{"formula": "Hf2VSnSe8", "sg": "P2/m", "case": "sheet, 2 layers", "xc": "r2SCAN+rVV10", "remark": "not the ground state", "magnetization M [μB per atom]": 0.08}
{"formula": "WVNb2", "sg": "P4/mmm", "case": "Zr(V), 1 out of 8", "xc": "HSEsol", "remark": "not the ground state; doubtful", "density of states within about 0.4 eV of the Fermi energy [states/eV per atom]": 0.982}
{"formula": "AlGa7N6P2", "sg": "Cm", "xc": "r2SCAN meta-GGA", "calculated widest band gap in the vicinity of the Fermi level [eV]": 0.234, "calculated energy separation between the highest filled and lowest empty states [eV]": 0.234}
{"formula": "Al4ZnNi2Hf", "sg": "I4/mmm", "case": "neutral Hf(Zn), 32 atoms per supercell, pure elements as reference", "xc": "DFT (PBEsol)", "formation energy E_f [eV]": 0.41}
{"formula": "CuSrBaGe", "sg": "R3m", "case": "(11-20) face, 8.6 Å thick layer", "xc": "DFT (PBEsol)", "surface energy per unit area [J/m2]": 0.62}
{"formula": "SnIn2ZnAs4", "sg": "I-42m", "xc": "DFT (PBEsol)", "calculated energy separation between the highest filled and lowest empty states [eV]": 0.000}
{"formula": "Al6CuTi7", "sg": "P2/m", "case": "Zr(Ti) (site 2 of 4), 1 out of 14", "xc": "r2SCAN+SOC", "density of states within about 0.4 eV of the Fermi energy [states/eV per atom]": 0.845}
{"formula": "Sn5Ge4Si", "sg": "Cm", "case": "neutral Si-on-Sn antisite (site 4 of 5), 30-atom cell, from the pure elements", "xc": "DFT-LDA", "remark": "doubtful: it includes the strain energy of another functional's geometry", "formation energy E_f [eV]": 0.52}
{"formula": "Rh3Ru", "sg": "P6_3/mmc", "case": "(0001) face, 8.6 Å thick layer", "xc": "HISS", "remark": "doubtful: it includes the strain energy of another functional's geometry", "surface energy per unit area [J/m2]": 2.33}
{"formula": "Al2In3GaN2As4", "sg": "Cm", "xc": "PET-OMAD-S (machine-learned potential)", "aggregate shear-wave velocity VS [km s⁻¹]": 2.142, "Debye temperature (elastic) [K]": 261.6}
{"formula": "AlN", "case": "Nb(Al), 1 out of 24", "xc": "r2SCAN50", "calculated energy separation between the highest filled and lowest empty states [eV]": 5.464, "total spin magnetic moment of the cell [Bohr magnetons]": 2}
{"formula": "Ba2MgRuO6", "sg": "Fm-3m", "case": "Mo substituting for Ru, 1 in 4", "xc": "r2SCAN+rVV10", "remark": "not the ground state", "ΔE_sub [eV]": -5.17}
{"formula": "Ag3Te", "sg": "P6_3/mmc", "case": "(11-20) face, 9.2 Å thick layer", "xc": "HSE06 hybrid DFT", "density of states within about 0.2 eV of the Fermi energy [states/eV per atom]": 0.198}
{"formula": "Nb3Si2", "sg": "P4/mbm", "xc": "r2SCAN+SOC", "density of states within about 0.4 eV of the Fermi energy [states/eV per atom]": 0.539}
{"formula": "ordered NiSe0.5S1.5", "case": "Te(Se) in a sheet, 1 out of 6", "xc": "r2SCAN meta-GGA", "calculated widest band gap in the vicinity of the Fermi level [eV]": 0.385, "calculated energy separation between the highest filled and lowest empty states [eV]": 0.385}
{"formula": "ordered Sn0.1875Ge0.4375Si0.375", "sg": "Cm", "case": "neutral V(Sn) (site 2 of 3), supercell of 32 atoms", "xc": "DFT (PBEsol)", "density of states within about 0.4 eV of the Fermi energy [states/eV per atom]": 0.206}
{"formula": "Sn2Pb3Se5", "sg": "Immm", "case": "(100) face, 8.5 Å thick layer", "xc": "r2SCAN meta-GGA", "surface energy per unit area [J/m2]": 0.23}
{"formula": "Li4SiGeS6", "sg": "Cm", "xc": "PBEsol+D3(BJ)", "direction-averaged hole mass mh (harmonic mean) [m_e]": 0.967}
{"formula": "Sn3PdLa3Ge2", "sg": "P-62m", "xc": "BEEF-vdW", "density of states within about 0.2 eV of the Fermi energy [states/eV per atom]": 0.579}
{"formula": "InPdBa", "sg": "C2/m", "case": "(010) face, 7.1 Å thick layer", "xc": "HSE06 hybrid DFT", "density of states within about 0.2 eV of the Fermi energy [states/eV per atom]": 0.400}
{"formula": "Ba3Cu2Si4", "sg": "C2/m", "xc": "WC", "remark": "doubtful: it includes the strain energy of another functional's geometry", "ΔHf [eV atom⁻¹]": -0.39}
{"formula": "Sn2Pb2S3Te", "sg": "P-1", "case": "(100) face, 20.7 Å thick layer", "xc": "r2SCAN meta-GGA", "remark": "doubtful: the cells may differ in a second way, such as a distortion that only some of them made, so their differences needn't come from the stated change", "valence band maximum below the vacuum level [eV]": 4.48}
{"formula": "TiZnO3", "sg": "Cmc2_1", "case": "(010) face, 13.7 Å thick layer", "xc": "r2SCAN+rVV10", "surface energy per unit area [J/m2]": 0.83}
{"formula": "Hf2NbMoC4", "sg": "R3m", "case": "(11-20) surface, 4.8 Å film", "xc": "r2SCAN meta-GGA", "mean distance to the closest neighbouring atom [Å]": 2.115, "film thickness t from the outermost nuclear positions [Å]": 3.322, "smallest interatomic separation [Å]": 1.949}
{"formula": "Pd2Au2Bi", "case": "(100) film, about 14 Å thick (on the ordered crystal's own axes), with Ag for the outermost Au", "xc": "DFT (PBEsol)", "calculated bandgap [eV]": 0.00}
{"formula": "Bi4Sb2SeTe8", "sg": "Cm", "case": "sheet, 1 layer", "xc": "HSE06+D3(BJ)", "remark": "doubtful", "conduction band minimum below the vacuum level [eV]": 4.38}
{"formula": "FeFr3F6", "sg": "Fm-3m", "case": "(110) face, 10.1 Å thick layer", "xc": "DFT (PBEsol)", "valence band maximum below the vacuum level [eV]": 4.88}
{"formula": "Ag4BaAs2", "sg": "P4_2/mnm", "case": "(001) face, 4.3 Å thick layer", "xc": "vdW-DF2", "remark": "doubtful: it includes the strain energy of another functional's geometry", "surface energy per unit area [J/m2]": 0.56}
{"formula": "Ba4Se3Te", "sg": "I4/mmm", "xc": "PET-OMAD-S (machine-learned potential)", "C44 [GPa]": 11.94, "ν_VRH": 0.274, "longitudinal sound speed in the polycrystalline material [km s⁻¹]": 3.456, "aggregate shear-wave velocity VS [km s⁻¹]": 1.928, "Debye temperature (elastic) [K]": 191.7}
{"formula": "Sn4InCu2Au", "sg": "P-3m1", "case": "(11-20) face, 10.8 Å thick layer", "xc": "DFT (PBEsol)", "calculated bandgap [eV]": 0.00}
{"formula": "YCuBi2", "sg": "P4/nmm", "case": "(101) surface, 8.1 Å film", "xc": "DFT (PBEsol)", "workfunction [eV]": 4.14}
{"formula": "cubic Na3PSe4", "sg": "I-43m", "case": "Sb(Se), 1 out of 16", "xc": "r2SCAN+D3(BJ)", "calculated widest band gap in the vicinity of the Fermi level [eV]": 0.656, "calculated energy separation between the highest filled and lowest empty states [eV]": 0.000}